Calculated properties

Compound; Case; Method; Remark; Result
unsupported orthorhombic GeO₂(100) film (α-PbO₂ type, Pbcn, 6 cation layers); indexed in a 4.3 × 5.3 × 4.8 Å basis, double-sided H₂O adsorption, 3 per side per 25 Å² cell; r2SCAN+rVV10; "not checked against measurements; some molecules are loosely bound and turn easily; sensitive to the arrangement of H"; "⟨d_bond⟩ in cation layer 1 from the higher-E_vac face 1.881 angstrom; ⟨d_bond⟩ in cation layer 2 from the higher-E_vac face 1.887 angstrom; ⟨d_bond⟩ in cation layer 3 from the higher-E_vac face 1.890 angstrom; ⟨d_bond⟩ in cation layer 4 from the higher-E_vac face 1.890 angstrom; ⟨d_bond⟩ in cation layer 5 from the higher-E_vac face 1.887 angstrom; ⟨d_bond⟩ in cation layer 6 from the higher-E_vac face 1.881 angstrom"
a free-standing (112) film of 8 cation layers cut from tetragonal (P42/nmc) Hf0.5Zr0.5O2; indexed on a 3.6 × 3.6 × 5.2 Å cell, Hf and Zr in alternate planes, with 2 H2O taken up on each face per 37 Å² cell; r2SCAN+rVV10; "not checked against measurements; it may have no barrier to the lower form; sensitive to the arrangement of H; only metastable"; "⟨d_bond⟩ in cation layer 1 from the higher-E_vac face 2.099 angstrom; ⟨d_bond⟩ in cation layer 2 from the higher-E_vac face 2.121 angstrom; ⟨d_bond⟩ in cation layer 3 from the higher-E_vac face 2.144 angstrom; ⟨d_bond⟩ in cation layer 4 from the higher-E_vac face 2.139 angstrom; ⟨d_bond⟩ in cation layer 5 from the higher-E_vac face 2.142 angstrom; ⟨d_bond⟩ in cation layer 6 from the higher-E_vac face 2.160 angstrom"
a free-standing (10-10) film of 4 cation layers cut from hexagonal (P-3m1) La2O3; indexed on a 3.9 × 3.9 × 6.1 Å cell, 2×1 cell, with 2 H2O taken up on each face per 48 Å² cell; r2SCAN+rVV10; "not checked against measurements; sensitive to the arrangement of H"; "⟨d_bond⟩ in cation layer 1 from the higher-E_vac face 2.452 angstrom; ⟨d_bond⟩ in cation layer 2 from the higher-E_vac face 2.451 angstrom; ⟨d_bond⟩ in cation layer 3 from the higher-E_vac face 2.451 angstrom; ⟨d_bond⟩ in cation layer 4 from the higher-E_vac face 2.446 angstrom"
free-standing (011) slab of polar orthorhombic (Pca21) ZrO₂ with 12 cation layers; polar c axis, bare surfaces; r2SCAN+rVV10; "not checked against measurements; it may have no barrier to the lower form; only metastable"; "average bond distance in metal layer 1 counting from the positively polarised surface 2.049 angstrom; average bond distance in metal layer 2 counting from the positively polarised surface 2.133 angstrom; average bond distance in metal layer 3 counting from the positively polarised surface 2.130 angstrom; average bond distance in metal layer 4 counting from the positively polarised surface 2.159 angstrom; average bond distance in metal layer 5 counting from the positively polarised surface 2.132 angstrom; average bond distance in metal layer 6 counting from the positively polarised surface 2.134 angstrom"
free-standing (101) slab of polar orthorhombic (Pca21) HfO₂ with 8 cation layers; polar c axis, coverage of 3 HCl per 36 Å² on each face; r2SCAN+rVV10; "not checked against measurements; it may have no barrier to the lower form; only metastable"; "average bond distance in metal layer 1 counting from the positively polarised surface 2.222 angstrom; average bond distance in metal layer 2 counting from the positively polarised surface 2.141 angstrom; average bond distance in metal layer 3 counting from the positively polarised surface 2.109 angstrom; average bond distance in metal layer 4 counting from the positively polarised surface 2.112 angstrom; average bond distance in metal layer 5 counting from the positively polarised surface 2.126 angstrom; average bond distance in metal layer 6 counting from the positively polarised surface 2.110 angstrom"